Simulation summary

At the r2SCAN+SOC level, a silver-for-calcium substitution (Ag_{Ca}) in CaTi2O4 (Cmcm) (1 out of 6) (remark: doubtful: it includes the strain energy of another functional's geometry) shows a ΔE_sub of 4.43 eV.

According to DD-RSH-CAM, barium peroxide (BaO2) (Pnma) has a median energy of optical excitations of 13.16 eV.

According to r2SCAN+rVV10, the (110) surface of MgAg8Sn2 (C2/m) (11.8 Å film) has an electronic DOS in a window of about ±0.2 eV centered on the Fermi energy of 0.328 states/eV per atom.

According to r2SCAN+rVV10, a mercury-for-gallium substitution (Hg_{Ga}) (site 2 of 2) in CdGa4O7 (C2/c) (1 out of 8) has a ΔE_sub of 6.31 eV.

At the HSE level, Se substituting for Ge in rutile GeO2 (P42/mnm) (6.25% Se) shows a unit cell dimension a of 4.427 Å, a unit-cell edge length c of 2.881 Å, an average bond length at the dopant site (6 nearest neighbors) of 1.984 Å and a volumetric strain based on volume per atom of 1.520 %.

At the r2SCAN+rVV10 level, a 2D slab of FeWO4Cl (P4/nmm) (2 ML) (remark: not the ground state) shows a VBM depth below vacuum of 8.43 eV.

According to LAK, HfTi2SiO8 (Imm2) (remark: doubtful: it includes the strain energy of another functional's geometry) has a ΔH_f of -3.30 eV per atom.

According to SCAN+rVV10, V4AlC2P (P-6m2) has an electronic DOS in a window of about ±0.4 eV centered on the Fermi energy of 0.478 states/eV per atom.

According to HSE06+D3, a 2D slab of TeSe2 (R-3m) (5 ML) has a cleaving energy of 0.23 J m⁻².

According to vdW-DF3-opt1, the (110) surface of ScZr4Cu (P4/mmm) (8.9 Å film) has a WF of 3.79 eV.

At the PET-OMAD-S (machine-learned potential) level, Hf4AlGaS (P-1) shows a ΔH_f of -0.74 eV per atom.

At the r2SCAN+D3(BJ) level, LiYBr4 (P2/m) shows a cell volume per atom of 29.1 Å³/atom.

At the r²SCAN level, an antimony-for-zirconium substitution (Sb_{Zr}) in BZO (BaZrO3) (R-3c) (1 out of 6) shows a unit cell dimension a of 5.956 Å, a unit-cell edge length c of 14.59 Å, an average bond length at the dopant site (6 nearest neighbors) of 2.132 Å and a volumetric strain based on volume per atom of 0.542 %.

At the r²SCAN level, the (100) surface of V5Pd (C2/m) (4.4 Å film) (remark: doubtful) shows an electronic DOS in a window of about ±0.2 eV centered on the Fermi energy of 1.107 states/eV per atom, a spin polarisation of the electronic states near the Fermi level of 49.36 % and a largest single-site spin moment (m_max) of 1.990 μ_B.

According to GGA-PBEsol, Co substituting for Pd (4-fold site) in Pd2Si (P31m) (1 in 18) has a ΔE_sub of 0.67 eV.

According to GGA-PBEsol, a neutral gallium monovacancy (V_{Ga}) (5-fold site) in La2Pt4Ga3Si (C222) (30-atom cell, chemical potentials of the pure elements) has a defect formation energy of 2.28 eV.